Computed values

Calculations on MoNi₅ in P6̄2m with DFT (PBEsol) yield a mean atomic volume of 11 Å³ per atom. With vdW-DF2, we obtain for Ga_Zn in SrZnSn₂ in P2₁/m (25% Ga) a density of electronic states g(E) within roughly 0.4 eV on either side of the Fermi level of 0.259 states/eV per atom. Calculations on Lu substituting for Sr in SrWO4 in C2/c (1 in 4) with HISS yield a calculated widest DOS gap near the Fermi level EF of 4.014 eV, a calculated E_LUMO − E_HOMO of 1.825 eV and a net magnetic moment of the simulation cell (spin only) of 1 μB. With DFT (PBEsol), we obtain for NpAu₂Si₂ in I4/mmm a density of electronic states g(E) within roughly 0.4 eV on either side of the Fermi level of 1.461 states/eV per atom, a spin polarization near EF of 81.08 % and a largest atomic spin magnetic moment of 3.746 μB. With DFT (PBEsol), we obtain for Ga₄NP₂As in P3m1 a density of electronic states g(E) within roughly 0.4 eV on either side of the Fermi level of 0.064 states/eV per atom. Calculations on a (100) slab of HfPdGa₂ in Pnma (6.5 Å film) with HSE06 hybrid DFT yield a calculated electronic band gap of 0.0 eV. With DFT (PBEsol), we obtain for Sr₃GaO in Pm3̄m a B0 of 43 GPa. With DFT (PBEsol), we obtain for Al substituting for Zn (site 1 of 3) in Mg2Zn5O7 in Imm2 (1 in 10) a calculated widest DOS gap near the Fermi level EF of 0.984 eV and a calculated E_LUMO − E_HOMO of 0.000 eV. Calculations on Mg₂Pt₄Pd₂B in I4/mmm with r2SCAN+rVV10 yield a density of electronic states g(E) within roughly 0.2 eV on either side of the Fermi level of 0.450 states/eV per atom. Calculations on neutral Al_Y (next to 16 Al) in Y₂CuAl₇ in P4mm (30-atom cell, from the pure elements) with vdW-DF-cx (remark: doubtful: it includes the strain energy of another functional's geometry) yield a formation enthalpy of 2.9 eV. With HSE06 hybrid DFT, we obtain for the (100) surface of Y4CSn2 in I4/mmm (11.8 Å film) a workfunction of 3.3 eV. With r2SCAN+rVV10, we obtain for a (100) slab of LaNi₄In₆ in I4̄2m (10.0 Å film) a density of electronic states g(E) within roughly 0.2 eV on either side of the Fermi level of 0.701 states/eV per atom.